DFT results

Task: estimate the DFT (r2SCAN) result for Sn_In with added F near the a-HfO₂/a-In₂O₃ interface (6.6 Å from interface 1 on the amorphous In₂O₃ side) (remark: one site in one model; the passivant doesn't stay bonded at the defect; includes a wider rearrangement of the stack; not checked against measurements).
Answer: fluorine binding energy with respect to interstitial F 5.8 Å into amorphous In₂O₃ (positive = bound), Fermi level at the valence-band maximum of amorphous In₂O₃ 1.19 eV and F binding energy relative to interstitial F 5.8 Å into a-In₂O₃, positive if bound, E_F at midgap of a-In₂O₃ 0.07 eV